rev-vdW-DF2 run on (111) face of bare rhodium, ordered monolayer of the alcohol C10H5F17O (R-OH → RO* + ½ H2, R = 1H,1H,2H,2H-perfluorodecyl), 3.22 molecules/nm², 2 per cell (remark: this kind of calculation missed its lab check; such changes were mostly too negative) finished: work function shift ΔΦ on coating = -0.10 eV
PBEsol ΔSCF on HSE06 geometries run on Al2O3 on (0001) GaN, O atom (bonded to 3 Al at 1.73 to 1.86 Å; 2.4 Å from the defect's centre; 3.4 Å into the amorphous Al2O3 from the interface at the N face (000-1) of GaN) at interstitial H (charge -1; 5.2 Å into the amorphous Al2O3 from the interface at the Ga face (0001) of GaN) in a stack (remark: atoms' shifts narrowly missed their lab check; one small model of the interface; the glass has partly ordered; atoms move off their sites) finished: ΔE_B(O 1s) relative to the same atom in the defect-free system = -0.90 eV, O 1s core-level shift in the initial-state approximation, with respect to the same atom in the absence of the defect = -1.20 eV, final-state component of the O 1s CLS vs. the same atom in the defect-free cell = 0.30 eV
r2SCAN run on amorphous oxide with a metal composition of In:Ga:Zn = 2:1:1, O atom (bonded to 2 In and 1 Ga; 3.47 Å from the defect) at an O vacancy holding two H (charge 0; as two H on metals; the missing O was bonded to 3 In; nearest metals In at 1.9 Å, In at 2.1 Å, In at 2.3 Å, In at 3.1 Å and Ga at 3.4 Å) (remark: not checked against measurements; a learned potential made the glass; with the core hole its sign may differ) finished: initial-state contribution to the O 1s binding energy shift from the average over O atoms in the defect-free film = -0.16 eV, ΔE_B(O 1s, initial state) with respect to the same site in the defect-free cell = 0.04 eV
r²SCAN on r²SCAN+rVV10 geometries run on silanol-terminated SiO2 (α-cristobalite, (101) face) with 4.9 single ≡Si–OH sites per nm², O atom (in C4H12NO3Si; bonded to H and O; accepting an H bond from O, donating an H bond to O) of the adsorbed product of the step O-SiH2(NHtBu)* + O3 → O-SiH(NHtBu)(OOOH)* (earlier: SiH2(NHtBu)2 binds at O-H and loses NHtBu as tBuNH2), at a coverage of 0.61/nm² (remark: the product may have lower forms) finished: ground-state partial charge on O from Bader analysis = -0.62 e
r2SCAN run on amorphous In-Ga-Zn oxide (In:Ga:Zn = 2:1:2), O atom (bonded to 3 In and 1 Zn; 3.34 Å from the defect) at interstitial H (charge +1; as a hydroxyl; nearest metals Zn at 2.5 Å, In at 2.7 Å, Zn at 2.7 Å, In at 2.8 Å and In at 3.5 Å) (remark: not checked against measurements; a learned potential made the glass; includes a lasting rearrangement of the glass; without the cell's charged background, about 0.2 eV higher per unit of positive charge; with the core hole its sign may differ) finished: initial-state contribution to the O 1s binding energy shift from the average over O atoms in the defect-free film = 0.09 eV, ΔE_B(O 1s, initial state) with respect to the same site in the defect-free cell = 0.01 eV
LDA run on B/Lu co-substituted wurtzite AlN with cation-site fractions of 4.17% B and 4.17% Lu, unstressed, one Al44B2Lu2N48 SQS, uniform polarity inversion across the flat-layer hexagonal state (remark: the same calculation in r2SCAN+rVV10 missed its lab check; real films switch at far lower fields) finished: intrinsic switching field from the maximum slope of the energy path, forward = 28.9 MV/cm, homogeneous-switching coercive field from the path's steepest slope, backward = 29.1 MV/cm
r²SCAN+rVV10 run on wurtzite GaN with Fe on 4.17% of the cation sites, stress-free, one quasi-random Ga46Fe2N48 cell (remark: this method missed its lab check) finished: ordinary component of the high-frequency dielectric tensor, E ⊥ c = 5.57, electronic contribution-only relative permittivity ε_∞,33, 3 ∥ c = 5.74
r²SCAN on HSE06 geometries run on diamond cubic Si (Fd-3m), Bi on Si's site, charge 0, spin 1/2, about Td symmetry, nucleus: Si with 4 Si at 2.35 to 2.36 Å, 5.78 Å from the atom with the most spin, mean of 12 alike (remark: the cell is far too small for this state; the isotropic part lacks core polarization) finished: ²⁹Si a_iso = -18.7 MHz, b(²⁹Si) (A∥ = a + 2b) = -0.14 MHz
HSE06 run on HfZrO4 (Pc), F on O's site next to Si on Hf's site, polar orthorhombic phase, Hf and Zr in alternate (001) planes, charge 0, spin 1/2, on the O site with 2 Hf and 1 Zr at a mean 2.11 Å, about C1 symmetry, nucleus: F with 1 Hf at 2.07 Å and 1 Zr at 2.19 Å, part of the defect, 2.64 Å from the atom with the most spin (remark: this charge is never the stable one; in a test radical the isotropic part was over 25% off the all-electron value) finished: principal fluorine-19 hyperfine coupling closest to zero = 205 MHz, ¹⁹F hyperfine A-tensor eigenvalue with the second-largest absolute value = 206 MHz, largest-magnitude principal value of the ¹⁹F hyperfine tensor = 290 MHz, core-polarisation correction to a_iso(¹⁹F) = -13.9 MHz
r²SCAN+rVV10 run on hydroxylated α-Al2O3(0001), with 15.3 bridging OH per nm², reaction O-H* + Zr(OMe)4 → O-Zr(OMe)3* + MeOH (first ligand exchange), 1.37 nm² cell finished: ΔZPE (adsorbed reactants → transition state) = -0.10 eV, vibrational zero-point contribution to the saddle-point energy relative to the reactants at infinite separation = -0.07 eV, ΔZPE_ads (pre-reaction state) = 0.04 eV, ZPE correction to the reaction energy from separated reactants to separated products = -0.03 eV
HISS run on monoclinic Ga2O3, Be_Ga defect, Ga site surrounded by 4 O atoms averaging 1.84 Å away, m_tot(q = 0) = 1 μB, m_tot(q = -1) = 0 μB (remark: the host also self-traps holes; such values missed their lab check) finished: vertical photoluminescence energy for hole capture at charge -1 = 0.16 eV, vertical excitation energy from the VBM to the defect level, initial charge state 0 = 3.67 eV
r2SCAN run on rock salt MgO, Li_Mg-B_Mg associate, charge 0, Cs symmetry, local vibrational mode: the 2nd highest of 4 (remark: its lab check passed, but had no case like this) finished: harmonic vibrational frequency = 1091 cm⁻¹, harmonic vibrational frequency with the defect's ¹¹B replaced by ¹⁰B = 1130 cm⁻¹
r2SCAN run on HfSiO4 (I41/amd), C migration by the interstitial mechanism, path: the lowest for long-range travel along one line, charge +4 (remark: a rival form or path lies close; not checked against measurements) finished: activation volume for migration (positive when the barrier increases with pressure) = 0.8 Å³, ∂E_m/∂ε_biax in the (001) plane, tensile strain positive = -15 meV/%, smallest signed change in migration barrier per unit tensile strain over all orientations, uniaxial stress along [100] = -104 meV/%, highest change in migration barrier per unit tensile strain over all orientations, uniaxial stress along [100] = 90 meV/%
rev-vdW-DF2 on r²SCAN+rVV10 geometries run on Ta3N5 in the amorphous state, reaction Ta-N + H2 → Ta-H + H-N of one molecule with one Ta-N bond, at one representative 2.15 Å Ta–N bond, attacked Ta coordinated by 6 N, leaving N by 4 Ta at 77°, 103° and 163° to that bond (remark: barely checked against measurements; a learned potential made the glass; other bonds change too; probably about 0.2 eV too low, to judge by coupled cluster on molecules; the search is unsure in glasses with a metal; the attacked bond doesn't fully break) finished: activation energy relative to the molecule's lowest-energy state next to the bond = 0.15 eV
rev-vdW-DF2 run on clean (111) surface of copper, band of the C-H stretch of CH bonded to two C (one mode per cell) at the reacting site after the step RuCp2 → Ru(C5H5)* + C5H5*, A_cell = 0.9 nm² (remark: the product may have lower forms) finished: average length of the stretching bonds = 1.094 Å
detailed balance with unit sticking on r²SCAN+rVV10//rev-vdW-DF2 run on Ni(CH2CHCH2)2 on the Al-terminated (100) surface of NiAl (remark: the same calculation in rev-vdW-DF2 missed its lab check on binding energies) finished: log10(k_des/s⁻¹) at 200 °C = -23.8, log10(k_des/s⁻¹) at 300 °C = -16.4, log10(k_des/s⁻¹) at 400 °C = -11.2